At the DFT (r2SCAN) level, Cu2PbTe3 in Cm, No. 8 shows a density of states within about 0.4 eV of the Fermi level of 0.514 states/eV per atom. At the r²SCAN+SOC level, a neutral Sn antisite on the Ge site in Sn3GeSi2 in Cm, No. 8 (supercell size: 36 atoms) shows a density of states within about 0.4 eV of the Fermi level of 0.053 states/eV per atom. According to DFT (r2SCAN), a substitutional Zr impurity at the Sc site in Sc3PtGa2Al3 in P-62m, No. 189 (1 out of 9) has a density of states within about 0.4 eV of the Fermi level of 0.283 states/eV per atom. At the AM05 level, a substitutional Co impurity at the Fe site in LaFeSn3 in I4mm, No. 107 (1 out of 5) shows a density of states within about 0.4 eV of the Fermi level of 0.562 states/eV per atom. At the DFT-LDA level, Hf2TiRu in P4/mmm shows a density of states within about 0.4 eV of the Fermi level of 1.177 states/eV per atom. According to DFT (r2SCAN), a substitutional Al impurity at the Sn site (9-fold site) in La10Sn4O3 in I4/mmm, No. 139 (1 out of 8) has a density of states within about 0.4 eV of the Fermi level of 0.840 states/eV per atom. According to r²SCAN+SOC, Rh2Pt in P-3m1, No. 164 has a density of states within about 0.4 eV of the Fermi level of 1.467 states/eV per atom. According to revTPSS, Hf4N3 in R3m, No. 160 has a density of states within about 0.4 eV of the Fermi level of 0.426 states/eV per atom. According to rSCAN, a substitutional Y impurity at the La site in LaRuFeSi2 in I-4m2, No. 119 (1 out of 5) has a density of states within about 0.4 eV of the Fermi level of 0.634 states/eV per atom. At the DFT (PBEsol) level, a neutral Ti monovacancy (site 1 of 2) in Ti6C5F in C2/m, No. 12 (supercell size: 36 atoms) shows a density of states within about 0.4 eV of the Fermi level of 0.267 states/eV per atom. At the OFR2 level, a substitutional La impurity at the Sr site in SrZnF5 in C2/c, No. 15 (1 out of 4) (remark: doubtful: the average over energy may be far from the value at the Fermi level itself, and can even change the other way) shows a density of states within about 0.4 eV of the Fermi level of 0.552 states/eV per atom. At the DFT (r2SCAN) level, a neutral Hf antisite on the Pt site (site 2 of 4) in HfPt9Sn2 in P4/mmm, No. 123 (supercell size: 24 atoms) shows a density of states within about 0.4 eV of the Fermi level of 0.349 states/eV per atom. At the DFT (r2SCAN) level, a substitutional N impurity at the C site (site 1 of 4) in ordered Sn0.25Si1.25Ge0.5C in Pmm2, No. 25 (1 out of 16) shows a density of states within about 0.4 eV of the Fermi level of 0.130 states/eV per atom. At the DFT (PBEsol) level, a substitutional B impurity at the C site (next to 2 Sc and 4 Ta) in ScTaC2 in Pmmn, No. 59 (12.5% B doping) shows a density of states within about 0.4 eV of the Fermi level of 0.227 states/eV per atom. At the hybrid DFT (HSE06) level, a substitutional Ni impurity at the Pd site (site 1 of 2) in Pd4Al in P2_13, No. 198 (6.25% Ni doping) shows a density of states within about 0.4 eV of the Fermi level of 0.378 states/eV per atom. At the DFT (PBEsol) level, MgIn2Ga9 in P4/mmm, No. 123 shows a density of states within about 0.4 eV of the Fermi level of 0.407 states/eV per atom. At the DFT (PBEsol) level, a substitutional Cu impurity at the Rh site in Ca2RhPdSn4 in Amm2, No. 38 (1 out of 4) shows a density of states within about 0.4 eV of the Fermi level of 0.374 states/eV per atom. According to r²SCAN+rVV10, a substitutional In impurity at the Fe site in D019 Fe3Sn in P6_3/mmc, No. 194 (1 out of 18) has a density of states within about 0.4 eV of the Fermi level of 0.529 states/eV per atom, a spin polarisation near the Fermi level of -36.59 %, a net spin moment of the cell of 45.48 μB and a largest spin moment on one atom of 2.829 μB. At the DFT (r2SCAN) level, D019 MoCo3 in P6_3/mmc, No. 194 shows a density of states within about 0.4 eV of the Fermi level of 0.726 states/eV per atom, a spin polarisation near the Fermi level of -2.37 % and a largest spin moment on one atom of 0.830 μB. At the DFT (r2SCAN) level, In substituting for Al in AuAl in P-6m2 (5.56% In) shows a density of states within about 0.4 eV of the Fermi level of 0.284 states/eV per atom. At the DFT (PBEsol) level, Ca substituting for Mg in MgYSn2 in P4/mmm (1 in 8) shows a density of states within about 0.4 eV of the Fermi level of 0.497 states/eV per atom. According to DFT (PBEsol), Ti3Cu2Al in P4/mmm has a density of states within about 0.4 eV of the Fermi level of 1.043 states/eV per atom. At the DFT (PBEsol) level, V4AlC2P in P-6m2, No. 187 shows a density of states within about 0.4 eV of the Fermi level of 0.498 states/eV per atom. At the GFN1-xTB (tight binding) level, a substitutional Pd impurity at the Nb site in 2H-NbS2 in P6_3/mmc, No. 194 (1 out of 8) (remark: doubtful: it relaxed to a cell whose proportions differ from the given one's by over 8%) shows a density of states within about 0.4 eV of the Fermi level of 0.708 states/eV per atom. According to vdW-DF3-opt1, a neutral Bi-on-As antisite in Sc4PAsBi2 in P2/m (32-atom cell) has a density of states within about 0.4 eV of the Fermi level of 0.326 states/eV per atom. At the MS2 level, a substitutional P impurity at the N site (site 2 of 3) in Ti7C2N5 in C2/m, No. 12 (20% P doping) shows a density of states within about 0.4 eV of the Fermi level of 0.392 states/eV per atom. According to r²SCAN+SOC, Sn substituting for Al (next to 6 Al, 3 Hf and 3 Ti) in HfTi4Al2C3 in R3m (1 in 8) has a density of states within about 0.4 eV of the Fermi level of 0.307 states/eV per atom. According to DFT (r2SCAN), a neutral La antisite on the Co site (6-fold site) in La3Co2In4 in P3, No. 143 (supercell size: 27 atoms) has a density of states within about 0.4 eV of the Fermi level of 0.747 states/eV per atom. At the rVV10 level, a substitutional Ni impurity at the Ta site (site 1 of 2) in 4Hb-TaS2 (8.33% Ni doping) shows a density of states within about 0.4 eV of the Fermi level of 0.512 states/eV per atom, a spin polarisation near the Fermi level of 7.98 % and a largest spin moment on one atom of 1.006 μB. According to rVV10, Cr substituting for Nb (site 2 of 2) in Nb2Mo2S3Se5 in P3m1 (1 in 6) has a density of states within about 0.4 eV of the Fermi level of 0.387 states/eV per atom, a spin polarisation near the Fermi level of -16.37 % and a largest spin moment on one atom of 1.684 μB. According to DFT (PBEsol), Sc3Ir2In3 in P-62m, No. 189 has a density of states within about 0.4 eV of the Fermi level of 0.609 states/eV per atom. According to v2-sregTM, a substitutional Mo impurity at the Cr site (site 2 of 2) in Cr3C2 in Cmcm, No. 63 (1 out of 18) has a density of states within about 0.4 eV of the Fermi level of 0.780 states/eV per atom.